Simulation summary

- Mg-Mo codoped zincblende AlN with 37.5% and 12.5% of the cations replaced, respectively, cell and ions relaxed to zero stress, single Al₂₄Mg₁₈Mo₆N₄₈ SQS cell: r²SCAN+rVV10 Al effective coordination number 3.7, mean bond length at Al sites 1.889 Å, Mg effective coordination number 3.8, mean bond length at Mg sites 2.057 Å, Mo effective coordination number 3.8, mean bond length at Mo sites 1.860 Å
- Sr-Hf codoped zincblende AlN with 16.7% and 16.7% of the cations replaced, respectively, cell and ions relaxed to zero stress, single Al₃₂Sr₈Hf₈N₄₈ SQS cell: r²SCAN+rVV10 Al effective coordination number 3.9, mean bond length at Al sites 1.915 Å, Hf effective coordination number 4.0, mean bond length at Hf sites 2.060 Å, Sr effective coordination number 4.0, mean bond length at Sr sites 2.419 Å